a-GaZnO (Ga:Zn = 5:1), O atom (bonded to 2 Ga and 1 Zn; 3.68 Å from the defect) at interstitial H (charge -1; as a hydroxyl; nearest metals Zn at 2.5 Å, Ga at 2.5 Å, Ga at 2.5 Å, Ga at 2.6 Å and Ga at 2.8 Å)
functional: r2SCAN meta-GGA
remark: not checked against measurements; a learned potential made the glass; metals trap two of the electrons; includes a lasting rearrangement of the glass; without the cell's charged background, about 0.2 eV higher per unit of positive charge; with the core hole its sign may differ
initial-state O 1s core-level shift (CLS) from the mean O binding energy in the defect-free film: -0.13 eV
change in the atom's initial-state O 1s binding energy on introducing the defect: -0.21 eV

a-InGaO (In:Ga = 1:1), O atom (bonded to 2 In and 1 Ga; 3.30 Å from the defect) at an O vacancy with one H 2.1 Å away (charge -1; as H on metal; the missing O was bonded to 3 Ga; the metals nearest to the vacant site are Ga at 1.7 Å, In at 1.7 Å, Ga at 2.7 Å, Ga at 3.3 Å and Ga at 3.4 Å)
functional: r2SCAN meta-GGA
remark: not checked against measurements; a learned potential made the glass; metals trap two of the electrons, and in HSE06 such forms are almost never as stable as charge +1; includes a lasting rearrangement of the glass; without the cell's charged background, about 0.2 eV higher per unit of positive charge; with the core hole its sign may differ
initial-state O 1s core-level shift (CLS) from the mean O binding energy in the defect-free film: -0.11 eV
change in the atom's initial-state O 1s binding energy on introducing the defect: 0.07 eV

a-GaZnO (Ga:Zn = 1:1), O vacancy holding one H (charge -1; with two electrons trapped on metals)
functional: r2SCAN meta-GGA
remark: not checked against measurements; a learned potential made the glass; without the cell's charged background, about 0.2 eV higher per unit of positive charge; with the core hole its sign may differ; some sites may ionize in a larger cell; some sites aren't minima in HSE06; some sites include a lasting rearrangement of the glass
mean of 27 per-site averages of the initial-state O 1s XPS binding energy shift for oxygen within 4 Å of the defect, with respect to the same atoms in its absence: -0.11 eV
minimum over 27 defect sites of the mean initial-state O 1s core-level binding-energy shift of O atoms within 4 Å of the defect, relative to the same atoms without the defect: -0.25 eV
initial-state chemical shift of the O 1s binding energy (average for neighbouring O atoms up to 4 Å from the defect, relative to their own defect-free values, upper end of the range over 27 sites): 0.17 eV

amorphous multicomponent oxide with In, Ga and Zn cations in a mole ratio of 3:1:2, O atom (bonded to 1 In, 1 Ga and 2 Zn; 2.83 Å from the defect) at an O vacancy with one H 3.6 Å away (charge -1; as H on metal; the missing O was bonded to 3 In and 1 Ga; the metals nearest to the vacant site are Zn at 1.5 Å, Ga at 1.6 Å, In at 2.5 Å, Zn at 2.8 Å and Zn at 3.5 Å)
functional: r2SCAN meta-GGA
remark: not checked against measurements; a learned potential made the glass; it may ionize in a larger cell; metals trap two of the electrons, and in HSE06 such forms are almost never as stable as charge +1; without the cell's charged background, about 0.2 eV higher per unit of positive charge; with the core hole its sign may differ
initial-state O 1s core-level shift (CLS) from the mean O binding energy in the defect-free film: 0.49 eV
change in the atom's initial-state O 1s binding energy on introducing the defect: -0.30 eV

amorphous Ga-Zn oxide (Ga:Zn = 2:1), O atom (neighbours Ga at 1.89 Å (which has 4 O), Ga at 1.91 Å (5 O), Ga at 1.98 Å (5 O), Zn at 2.12 Å (4 O); 3.74 Å from the defect) at an O vacancy (charge +2; the missing O was bonded to 2 Ga and 1 Zn; nearest metals Zn at 2.2 Å, Ga at 2.9 Å, Ga at 3.4 Å, Ga at 3.4 Å and Zn at 3.4 Å)
functional: r2SCAN meta-GGA
remark: not checked against measurements; a learned potential made the glass; includes a lasting rearrangement of the glass; without the cell's charged background, about 0.2 eV higher per unit of positive charge; with the core hole its sign may differ
initial-state O 1s core-level shift (CLS) from the mean O binding energy in the defect-free film: 0.04 eV
change in the atom's initial-state O 1s binding energy on introducing the defect: -1.16 eV

a-InZnO (In:Zn = 1:2), O atom (bonded to 2 In and 2 Zn; 2.75 Å from the defect) at interstitial H (charge -1; as H on metal; nearest metals In at 1.9 Å, In at 2.0 Å, Zn at 2.8 Å, In at 2.9 Å and Zn at 3.1 Å)
functional: r2SCAN meta-GGA
remark: not checked against measurements; a learned potential made the glass; usually not the lowest form at this charge; without the cell's charged background, about 0.2 eV higher per unit of positive charge; with the core hole its sign may differ
initial-state O 1s core-level shift (CLS) from the mean O binding energy in the defect-free film: -0.13 eV
change in the atom's initial-state O 1s binding energy on introducing the defect: -0.25 eV

a-InZnO (In:Zn = 2:1), O atom (bonded to 2 In and 2 Zn; to 2 In and 1 Zn without the defect; 3.48 Å from the defect) at interstitial H (charge -1; as a hydroxyl; nearest metals Zn at 2.5 Å, In at 2.5 Å, Zn at 2.5 Å, In at 2.9 Å and Zn at 3.1 Å)
functional: r2SCAN meta-GGA
remark: not checked against measurements; a learned potential made the glass; it may ionize in a larger cell; metals trap two of the electrons, and in HSE06 such forms are almost never as stable as charge +1; without the cell's charged background, about 0.2 eV higher per unit of positive charge; with the core hole its sign may differ
initial-state O 1s core-level shift (CLS) from the mean O binding energy in the defect-free film: -0.41 eV
change in the atom's initial-state O 1s binding energy on introducing the defect: 0.30 eV

reduced-density amorphous InGaZnO$_{4}$ (ρ = 4.75 g cm⁻³), O atom (bonded to 2 In and 1 Ga; 3.32 Å from the defect) at an O vacancy holding one H (charge +1; as H on metal; the missing O was bonded to 2 In and 1 Ga; nearest metals Ga at 1.7 Å, In at 2.2 Å, In at 2.3 Å, Ga at 3.0 Å and Zn at 3.1 Å)
functional: r2SCAN meta-GGA
remark: not checked against measurements; a learned potential made the glass; without the cell's charged background, about 0.2 eV higher per unit of positive charge; with the core hole its sign may differ
initial-state O 1s core-level shift (CLS) from the mean O binding energy in the defect-free film: -0.35 eV
change in the atom's initial-state O 1s binding energy on introducing the defect: 0.12 eV

a-InGaO (In:Ga = 2:1), O atom (bonded to 3 In and 1 Ga; 2.71 Å from the defect) at an O vacancy holding one H (charge -1; as H on metal; the missing O was bonded to 2 In and 1 Ga; nearest metals Ga at 1.6 Å, In at 1.9 Å, In at 2.4 Å, In at 3.1 Å and Ga at 3.1 Å)
functional: r2SCAN meta-GGA
remark: not checked against measurements; a learned potential made the glass; metals trap two of the electrons, and in HSE06 such forms are almost never as stable as charge +1; without the cell's charged background, about 0.2 eV higher per unit of positive charge; with the core hole its sign may differ
initial-state O 1s core-level shift (CLS) from the mean O binding energy in the defect-free film: 0.26 eV
change in the atom's initial-state O 1s binding energy on introducing the defect: 0.09 eV

amorphous In-Zn oxide (In:Zn = 1:3), O atom (bonded to 1 In and 3 Zn; 2.89 Å from the defect) at an O vacancy holding two H (charge 0; as two H on metals; the missing O was bonded to 4 Zn; nearest metals Zn at 1.7 Å, Zn at 2.0 Å, Zn at 2.5 Å, Zn at 3.1 Å and Zn at 3.4 Å)
functional: r2SCAN meta-GGA
remark: not checked against measurements; a learned potential made the glass; includes a lasting rearrangement of the glass; with the core hole its sign may differ
initial-state O 1s core-level shift (CLS) from the mean O binding energy in the defect-free film: -0.19 eV
change in the atom's initial-state O 1s binding energy on introducing the defect: 0.09 eV

amorphous In-Ga-Zn oxide (In:Ga:Zn = 2:1:1), O atom (bonded to 3 In and 1 Ga; 2.59 Å from the defect) at an O vacancy holding one H (charge -1; as H on metal; the missing O was bonded to 1 In, 2 Ga and 1 Zn; nearest metals Ga at 1.6 Å, Ga at 1.6 Å, Zn at 2.1 Å, In at 2.1 Å and In at 3.7 Å)
functional: r2SCAN meta-GGA
remark: not checked against measurements; a learned potential made the glass; it may ionize in a larger cell; metals trap two of the electrons, and in HSE06 such forms are almost never as stable as charge +1; without the cell's charged background, about 0.2 eV higher per unit of positive charge; with the core hole its sign may differ
initial-state O 1s core-level shift (CLS) from the mean O binding energy in the defect-free film: 0.87 eV
change in the atom's initial-state O 1s binding energy on introducing the defect: -0.21 eV

a-InZnO (In:Zn = 5:1), O atom (bonded to 4 In; 2.90 Å from the defect) at interstitial H (charge -1; as H on metal; nearest metals In at 1.9 Å, In at 1.9 Å, In at 3.1 Å, In at 3.3 Å and Zn at 3.4 Å)
functional: r2SCAN meta-GGA
remark: not checked against measurements; a learned potential made the glass; usually not the lowest form at this charge; without the cell's charged background, about 0.2 eV higher per unit of positive charge; with the core hole its sign may differ
initial-state O 1s core-level shift (CLS) from the mean O binding energy in the defect-free film: -0.32 eV
change in the atom's initial-state O 1s binding energy on introducing the defect: -0.17 eV